DFT results

RhLiS2 in No. 164 was studied in r2SCAN, where its directionally averaged hole effective mass (harmonic mean) equals 1.221 m0.
Within HSE03, AlFeBiLaO6 in No. 146 (remark: not the ground state) is found to have a directionally averaged hole effective mass (harmonic mean) of 1.788 m0 and a max. atomic spin moment ms of 4.157 Bohr magnetons.
Within r2SCAN, ZnBeGeTe4 in No. 82 is found to have a directionally averaged hole effective mass (harmonic mean) of 0.229 m0.
Within TASK, Pt2Ti2GeSi in No. 160 is found to have a directionally averaged hole effective mass (harmonic mean) of 0.641 m0.
ordered Mg0.75Hg0.25O in No. 215 was studied in LDA, where its directionally averaged hole effective mass (harmonic mean) equals 1.202 m0.
Within LDA, BTeF in No. 160 is found to have a directionally averaged hole effective mass (harmonic mean) of 0.268 m0, a Hill shear modulus of 24.26 GPa, an aggregate Young's modulus Y (VRH) of 59.08 GPa, an elastic stiffness constant C11 of 137.2 GPa and an elastic stiffness constant C12 of 22.75 GPa.
TaCrSr2O6 in No. 87 was studied in PBEsol (remark: not the ground state; doubtful), where its directionally averaged hole effective mass (harmonic mean) equals 2.681 m0.
Within r2SCAN, LuCsSeTe in No. 160 is found to have a directionally averaged hole effective mass (harmonic mean) of 0.383 m0.
RaTe3 in No. 113 was studied in PBEsol+SOC, where its directionally averaged hole effective mass (harmonic mean) equals 0.490 m0, its Hill shear modulus equals 20.01 GPa, its aggregate Young's modulus Y (VRH) equals 49.12 GPa, its elastic stiffness constant C11 equals 45.34 GPa, its elastic stiffness constant C12 equals 25.98 GPa and its elastic stiffness constant C13 equals 20.89 GPa.
Al3Ga3B2As8 in No. 160 was studied in r2SCAN, where its directionally averaged hole effective mass (harmonic mean) equals 0.224 m0.
Within BLYP, AuCa2O2Br in No. 166 (remark: doubtful) is found to have a directionally averaged hole effective mass (harmonic mean) of 7.620 m0.
Pb2RbCsBr6 in No. 31 was studied in r2SCAN-L, where its directionally averaged hole effective mass (harmonic mean) equals 1.663 m0.
Ag2MgSiS4 in No. 31 was studied in HLE16, where its directionally averaged hole effective mass (harmonic mean) equals 1.266 m0.
Within r2SCAN+rVV10, PbSnSi2O8 in No. 12 is found to have a directionally averaged hole effective mass (harmonic mean) of 1.437 m0.
Within mTASK, HgSnCs2Br6 in No. 148 is found to have a directionally averaged hole effective mass (harmonic mean) of 0.452 m0.
Within PBEsol, Mo2BaK2O8 in No. 166 (remark: doubtful) is found to have a directionally averaged hole effective mass (harmonic mean) of 4.138 m0.
Within r2SCAN, Na4GaI5 in I4/m is found to have a directionally averaged hole effective mass (harmonic mean) of 0.557 m0.
Cu2CdSiSe4 in No. 121 was studied in LDA, where its directionally averaged hole effective mass (harmonic mean) equals 0.157 m0, its Hill shear modulus equals 27.71 GPa, its aggregate Young's modulus Y (VRH) equals 74.02 GPa, its elastic stiffness constant C11 equals 99.87 GPa and its elastic stiffness constant C12 equals 65.97 GPa.
ZrHfN2O in No. 107 was studied in WC (remark: doubtful), where its directionally averaged hole effective mass (harmonic mean) equals 0.577 m0.
BiCa2SbO6 in No. 148 was studied in mBEEF, where its directionally averaged hole effective mass (harmonic mean) equals 1.511 m0.
GaMg2AgSe4 in No. 121 was studied in WC, where its directionally averaged hole effective mass (harmonic mean) equals 0.382 m0.
As measured, InCuS2 (roquesite, I-42d) has a hole mass of 1.3 m_e (Hall effect). CuAu-type InCuS2 was studied in r2SCAN+D3(BJ)-ATM, where its directionally averaged hole effective mass (harmonic mean) equals 0.235 m0.
RuOsP4 in No. 10 was studied in PBEsol, where its directionally averaged hole effective mass (harmonic mean) equals 0.372 m0, its Hill shear modulus equals 155.9 GPa, its aggregate Young's modulus Y (VRH) equals 377.8 GPa, its isotropic Poisson ratio (VRH) equals 0.212 and its polycrystalline longitudinal elastic wave velocity vl equals 7.323 km/s.
Within N12, Rb6OTe2 in No. 225 is found to have a directionally averaged hole effective mass (harmonic mean) of 0.646 m0.